At the r²SCAN level, oxygen interstitial in a-Ga2O3 (charge -2, as an oxide ion, with O bonded to Ga at 1.81 Å, Ga at 1.91 Å, Ga at 2.06 Å, Ga at 2.32 Å) (remark: a learned potential made the glass) shows a highest harmonic wavenumber of the defect with the host atoms frozen of 728 cm-1 and a net Bader charge of that oxygen atom of -1.33 e.
According to r²SCAN, Cl occupying the oxygen site in a-InGaZnO4 (charge +1, as a chloride ion, with Cl bonded to Zn at 2.29 Å, Zn at 2.59 Å, Zn at 2.59 Å) (remark: a learned potential made the glass) has a highest harmonic wavenumber of the defect with the host atoms frozen of 297 cm-1 and a net Bader charge of that chlorine atom of -0.68 e.
At the r²SCAN level, interstitial chlorine in amorphous indium gallium zinc oxide (In:Ga:Zn = 1:3:2) (charge -1, as a chloride ion, with Cl bonded to Ga at 2.42 Å, In at 2.70 Å, Zn at 2.78 Å) (remark: a learned potential made the glass) shows a highest harmonic wavenumber of the defect with the host atoms frozen of 254 cm-1 and a net Bader charge of that chlorine atom of -0.68 e.
At the r²SCAN level, nitrogen substituting for oxygen in amorphous indium gallium zinc oxide (In:Ga:Zn = 2:2:1) (charge -1, as a nitride ion, with N bonded to Ga at 1.85 Å, Ga at 1.88 Å, In at 2.12 Å) (remark: a learned potential made the glass) shows a highest harmonic wavenumber of the defect with the host atoms frozen of 749 cm-1 and a net Bader charge of that nitrogen atom of -1.57 e.
At the r²SCAN level, interstitial fluorine in amorphous indium gallium zinc oxide (In:Ga:Zn = 3:1:1) (-1 charge state, F as fluoride coordinated to three In atoms at 2.15, 2.27 and 2.38 Å) (remark: a learned potential made the glass) shows a highest harmonic wavenumber of the defect with the host atoms frozen of 403 cm-1 and a net Bader charge of that fluorine atom of -0.80 e.
At the r²SCAN level, one F atom replacing one O atom in amorphous In-Ga oxide (In:Ga atomic ratio 2:1) (q = +1, Ga–F–In bridging fluoride, 1.91 Å to Ga and 2.23 Å to In) (remark: a learned potential made the glass) shows a highest harmonic wavenumber of the defect with the host atoms frozen of 408 cm-1 and a net Bader charge of that fluorine atom of -0.80 e.
According to r²SCAN, fluorine substituting for oxygen in amorphous indium gallium zinc oxide (In:Ga:Zn = 2:1:1) (charge +1, as a fluoride ion, with F bonded to Zn at 2.09 Å, Zn at 2.11 Å, In at 2.17 Å, In at 2.27 Å) (remark: a learned potential made the glass) has a highest harmonic wavenumber of the defect with the host atoms frozen of 400 cm-1 and a net Bader charge of that fluorine atom of -0.80 e.
According to r²SCAN, one F atom replacing one O atom in amorphous In-Ga oxide (In:Ga atomic ratio 1:1) (+1 charge state, F as fluoride coordinated to three In atoms at 2.18, 2.27 and 2.30 Å) (remark: a learned potential made the glass) has a highest harmonic wavenumber of the defect with the host atoms frozen of 353 cm-1 and a net Bader charge of that fluorine atom of -0.80 e.
At the r²SCAN level, F on O's site in amorphous Ga-Zn oxide (Ga:Zn = 5:1) (charge -1, as a fluoride ion, with two electrons trapped near it, with F bonded to Ga at 1.98 Å, Zn at 2.04 Å, Ga at 2.14 Å) (remark: a learned potential made the glass) shows a highest harmonic wavenumber of the defect with the host atoms frozen of 390 cm-1 and a net Bader charge of that fluorine atom of -0.80 e.
At the r²SCAN level, fluorine substituting for oxygen in amorphous indium gallium zinc oxide (In:Ga:Zn = 2:1:2) (charge +1, as a fluoride ion, with F bonded to Ga at 1.85 Å, In at 2.45 Å, In at 2.49 Å, In at 2.52 Å) (remark: a learned potential made the glass) shows a highest harmonic wavenumber of the defect with the host atoms frozen of 483 cm-1 and a net Bader charge of that fluorine atom of -0.80 e.
According to r²SCAN, one added water molecule (whole or as two hydroxyls) in amorphous In-Ga-Zn oxide (In:Ga:Zn = 3:2:1) (charge 0, as two hydroxyls, with O bonded to In at 2.11 Å, In at 2.14 Å, and O bonded to Zn at 1.99 Å, In at 2.06 Å) (remark: a learned potential made the glass) has a highest harmonic wavenumber of the defect with the host atoms frozen of 3486 cm-1 and a mean Bader charge on those oxygen atoms of -1.29 e.
According to r²SCAN, fluorine substituting for oxygen in amorphous indium gallium zinc oxide (In:Ga:Zn = 2:3:1) (charge -1, as a fluoride ion, with two electrons trapped near it, with F bonded to Ga at 1.90 Å, Zn at 2.20 Å, In at 2.22 Å) (remark: a learned potential made the glass) has a highest harmonic wavenumber of the defect with the host atoms frozen of 470 cm-1 and a net Bader charge of that fluorine atom of -0.80 e.
According to r²SCAN, interstitial fluorine in amorphous indium gallium zinc oxide (In:Ga:Zn = 1:4:1) (charge -1, as a fluoride ion, with F bonded to Ga at 1.99 Å, Zn at 2.08 Å, Ga at 2.29 Å) (remark: a learned potential made the glass) has a highest harmonic wavenumber of the defect with the host atoms frozen of 372 cm-1 and a net Bader charge of that fluorine atom of -0.81 e.
According to r²SCAN, fluorine substituting for oxygen in amorphous indium gallium zinc oxide (In:Ga:Zn = 3:1:2) (q = +1, fluoride, d(F–Zn) = 2.07 Å, d(F–In) = 2.17 Å, 2.46 Å) (remark: a learned potential made the glass) has a highest harmonic wavenumber of the defect with the host atoms frozen of 376 cm-1 and a net Bader charge of that fluorine atom of -0.80 e.
At the r²SCAN level, one added water molecule (whole or as two hydroxyls) in amorphous In-Ga oxide (In:Ga = 3:1) (charge 0, as two hydroxyls, with O bonded to Ga at 1.94 Å, In at 2.18 Å, and O bonded to In at 2.21 Å, In at 2.23 Å) (remark: a learned potential made the glass) shows a highest harmonic wavenumber of the defect with the host atoms frozen of 3721 cm-1 and a mean Bader charge on those oxygen atoms of -1.28 e.
According to r²SCAN, Cl on O's site in amorphous In-Zn oxide (In:Zn = 2:1) (charge +1, as a chloride ion, with Cl bonded to In at 2.56 Å, In at 2.58 Å, In at 2.64 Å, In at 2.85 Å) (remark: a learned potential made the glass) has a highest harmonic wavenumber of the defect with the host atoms frozen of 289 cm-1 and a net Bader charge of that chlorine atom of -0.64 e.
At the r²SCAN level, F on O's site in amorphous Ga-Zn oxide (Ga:Zn = 1:5) (charge +1, as a fluoride ion, with F bonded to Zn at 1.94 Å, Zn at 2.11 Å, Zn at 2.24 Å) (remark: a learned potential made the glass) shows a highest harmonic wavenumber of the defect with the host atoms frozen of 385 cm-1 and a net Bader charge of that fluorine atom of -0.79 e.
At the r²SCAN level, one F atom replacing one O atom in amorphous In-Zn oxide (In:Zn atomic ratio 1:5) (charge -1, as a fluoride ion, with two electrons trapped near it, with F bonded to Zn at 2.00 Å, Zn at 2.00 Å, Zn at 2.37 Å, Zn at 2.40 Å) (remark: a learned potential made the glass; in a larger cell the conduction band may take its electrons) shows a highest harmonic wavenumber of the defect with the host atoms frozen of 365 cm-1 and a net Bader charge of that fluorine atom of -0.80 e.
According to r²SCAN, Cl occupying the oxygen site in a-In2O3 (charge +1, as a chloride ion, with Cl bonded to In at 2.48 Å, In at 2.53 Å, In at 2.68 Å, In at 2.82 Å) (remark: a learned potential made the glass) has a highest harmonic wavenumber of the defect with the host atoms frozen of 285 cm-1 and a net Bader charge of that chlorine atom of -0.63 e.
At the r²SCAN level, oxygen interstitial (O_i) in amorphous In-Zn oxide with In:Zn = 5:1 (charge -2, as an oxide ion, with O bonded to Zn at 1.90 Å, Zn at 1.94 Å, In at 2.02 Å) (remark: a learned potential made the glass; in a larger cell the conduction band may take its electrons) shows a highest harmonic wavenumber of the defect with the host atoms frozen of 623 cm-1 and a net Bader charge of that oxygen atom of -1.24 e.
According to r²SCAN, one N atom replacing one O atom in amorphous In-Ga oxide (In:Ga atomic ratio 1:5) (charge -1, as a nitride ion, with N bonded to Ga at 1.91 Å, Ga at 1.92 Å, Ga at 1.92 Å, Ga at 1.99 Å) (remark: a learned potential made the glass) has a highest harmonic wavenumber of the defect with the host atoms frozen of 680 cm-1 and a net Bader charge of that nitrogen atom of -1.64 e.
At the r²SCAN level, chlorine substituting for oxygen in amorphous indium gallium zinc oxide (In:Ga:Zn = 4:1:1) (charge -1, as a chloride ion, with two electrons trapped near it, with Cl bonded to In at 2.59 Å, Zn at 2.59 Å, In at 2.67 Å, In at 2.84 Å) (remark: a learned potential made the glass; in a larger cell the conduction band may take its electrons) shows a highest harmonic wavenumber of the defect with the host atoms frozen of 230 cm-1 and a net Bader charge of that chlorine atom of -0.66 e.
According to r²SCAN, chlorine interstitial (Cl_i) in amorphous In-Zn oxide with In:Zn = 1:2 (charge -1, as a chloride ion, with Cl bonded to Zn at 2.60 Å, In at 2.64 Å, Zn at 2.69 Å, Zn at 2.77 Å) (remark: a learned potential made the glass) has a highest harmonic wavenumber of the defect with the host atoms frozen of 244 cm-1 and a net Bader charge of that chlorine atom of -0.68 e.
According to r²SCAN, interstitial F in amorphous In-Ga oxide (In:Ga = 1:2) (charge -1, as a fluoride ion, with F bonded to Ga at 1.87 Å) (remark: a learned potential made the glass) has a highest harmonic wavenumber of the defect with the host atoms frozen of 456 cm-1 and a net Bader charge of that fluorine atom of -0.80 e.